Calculated properties

Within RPBE ΔSCF on r2SCAN+rVV10 geometries, a surface Ru atom (bonded to O and 9 Ru, and to 2 C of the adsorbate; 0.9 Å below the adsorbate-free surface's top heavy atom) beside the adsorbed product of the step Ru(dmbd)(CO)3 → Ru(dmbd)(CO)2* + CO* (dmbd = 2,3-dimethylbutadiene) on Ru(0001)-(2×2) with 0.25 ML of O in hcp sites (θ = 0.99 nm⁻²) (remark: its lab check passed, but had no case like this; the product may have lower forms) is found to have a core-level Ru 3d5/2 binding energy (from the Fermi level, calibrated to one measured line) of 280.26 eV and a core-level Ru 3d5/2 binding-energy shift (relative to the substrate's own line) of 0.26 eV.